DFT results

| Crystal | Symmetry | Case | Method | Remark | Result | experimental value |
|---|---|---|---|---|---|---|
| Br2Cl2Cs2Pt | Pmm2 | neutral Cl vacancy defect, supercell of 28 atoms | r2SCAN | - | cell spin magnetic moment 1 μ_B; maximum site-projected spin moment 0.516 μ_B | - |
| Se3Sn2 | R-3c | (10-11) slab, 8.7 Å thick layer | r2SCAN | - | DOS near EF (about ±0.2 eV) 0.464 states/eV per atom | - |
| orange HgI2 | I4_1/amd | 2D sheet, 2-layer stack | r²SCAN+D3(BJ) | - | hole effective mass (harmonic mean over directions) 0.875 mₑ | - |
| Zr2ZnAl | - | (100) film, about 11 Å thick ({110} on the underlying tetragonal axes), with Ga for the outermost Al | HSE06 | - | DOS near EF (about ±0.2 eV) 0.757 states/eV per atom | - |
| Al4C6Hf2Zr | R3m | N at the C position (site 2 of 6), sublattice concentration 1/24 | HSE06 | doubtful: it includes the strain energy of another functional's geometry | substitutional energy -3.54 eV | - |
| CdCo2La4Zn2 | P2/m | - | PBEsol | - | cell volume per atom 22.9 A^3/atom | - |
| C4Ta2Ti3 | C2/m | - | SCAN+rVV10 | - | calculated band-gap energy 0.00 eV | - |
| ZrFe3Ge2 | P63/mmc | - | PBEsol+DMFT | - | largest long-lived d-shell local moment in the paramagnetic state 2.450 μ_B; largest unscreened (instantaneous) d-shell local moment 2.685 μ_B | - |
| AgAu2In | I-4m2 | (100) slab, 4.1 Å thick layer | HSE06 | doubtful: it includes the strain energy of another functional's geometry | γ_surf 0.78 J/m^2 | - |
| Ba2CdO6W | I4/m | Sr at the Ba position, sublattice concentration 1/6 | PBEsol | - | substitutional energy 0.26 eV | - |
| OSbSe | C2 | 2D sheet, 3-layer stack | PBEsol | - | electron affinity 3.69 eV | - |
| TaB | P21/m | - | AM05 | - | calculated band-gap energy 0.00 eV | TaB (Cmcm): band gap 0 eV (a metal, no gap) |
| CuNiO2 | C2/m | (100) slab, 9.7 Å thick layer | r2SCAN | doubtful | work function φ 4.58 eV | - |
| SnV2 | I4/mmm | (101) slab, 9.1 Å thick layer | r2SCAN | doubtful | work function φ 3.30 eV | - |
| Al3AuCa3Ge2 | P31m | Pb at the Al position, sublattice concentration 1/9 | LDA | doubtful: it includes the strain energy of another functional's geometry | substitutional energy 0.89 eV | - |
| Ba2F6Ni | - | (0001)-oriented slab, thickness: approx. 9 Å, indexing: ordered cell, substitution: Pb for outermost Ba | TASK | - | total magnetic moment per atom 0.22 μ_B/atom | - |
| ε-NTi2 | P4_2/mnm | (101) slab, 7.7 Å thick layer | HSE06 | - | work function φ 2.99 eV | - |
| Br2Li5N | Immm | - | B1WC | - | calculated largest energy gap near the Fermi level 3.253 eV; calculated E_LUMO − E_HOMO 3.253 eV | - |
| AlCu4Y5 | P4/mmm | (110) slab, 9.7 Å thick layer | LDA | doubtful: it includes the strain energy of another functional's geometry | γ_surf 1.31 J/m^2 | - |
| In12MgSn3 | P4/mmm | neutral Mg-on-In antisite defect (site 4 of 5), 32-atom cell, chemical potentials of the pure elements | r2SCAN | - | ΔEf -0.27 eV | - |
| InMn2GaO6 | R3 | Cl substituting for O (3-fold site), 1 in 24 | PBEsol | - | substitutional energy 3.15 eV | - |
| Ca3Ga2Ge4 | C2/m | (010) slab, 4.1 Å thick layer | r2SCAN | - | electron affinity 3.57 eV | - |
| SbScSeTe2 | C2/m | 2D sheet, 1L | HSE06+D3 | doubtful | hole effective mass (harmonic mean over directions) 2.753 mₑ | - |
| L12 TiPt3 | Pm-3m | Mo substituting for Ti, 1 in 8 | r²SCAN-L | - | DOS near EF (about ±0.4 eV) 0.721 states/eV per atom; degree of spin polarisation around EF 20.75 %; cell spin magnetic moment 2.708 μ_B; maximum site-projected spin moment 1.597 μ_B | - |
| AgIn2PSe2 | I-4m2 | (100) slab, 4.2 Å thick layer | GW (G0W0 from r²SCAN) | - | calculated Eg (direct) 2.015 eV | - |
| AgCu2Al | P4mm | - | HISS | - | DOS near EF (about ±0.4 eV) 0.197 states/eV per atom | - |
| BiIn3Sn | C2/m | (110) slab, 8.3 Å thick layer | HSE06 | - | work function φ 3.92 eV | - |
| Ni8Au | I4/mmm | Pd substituting for Ni (next to 2 Au and 10 Ni), 6.25% Pd | r²SCAN+rVV10 | - | DOS near EF (about ±0.4 eV) 1.052 states/eV per atom; degree of spin polarisation around EF -72.22 %; cell spin magnetic moment 11.65 μ_B; maximum site-projected spin moment 0.845 μ_B | - |
| B8MgTa3 | P6/mmm | Ag at the Mg position, sublattice concentration 1/4 | PBEsol | doubtful | substitutional energy 2.44 eV | - |
| In2Pt2Sr | P2_1/m | - | r2SCAN | - | formation enthalpy -0.81 eV/atom | - |
| InGaB2P4 | Amm2 | Pb substituting for In, 1 in 4 | r²SCAN+SOC | doubtful: it includes the strain energy of another functional's geometry | substitutional energy 2.16 eV | - |
| rhombohedral F3Sc | R-3c | neutral interstitial H atom, supercell of 32 atoms | r2SCAN | - | cell spin magnetic moment 1 μ_B; maximum site-projected spin moment 0.383 μ_B | - |